monoclinic MgZnCl₄ in C2/m, No. 12, under biaxial strain of -0.8% in the (100) plane
functional: PBE+D3(BJ)
volume: 21.6 Å³ per atom